r2SCAN+rVV10, from the optical spectrum run on HfHCl [#166] finished: free-carrier plasma frequency ωp = 3.63 eV
PBEsol, from the optical spectrum run on PtMgGe [#62], wavelength: 633, thickness: 10 finished: free-carrier plasma frequency ωp = 4.92 eV
r2SCAN+rVV10, from the optical spectrum run on Ni2Li2KN2 [#65] finished: free-carrier plasma frequency ωp = 4.83 eV
PBEsol, from the optical spectrum run on Ir4Rh4Mg [#139], wavelength: 633, thickness: 10 finished: free-carrier plasma frequency ωp = 3.65 eV